formula, symmetry, theory, remark, formation energy [eV/atom]
TiHfCAs, P3m1, PBE, doubtful: it includes the strain energy of another functional's geometry, -0.77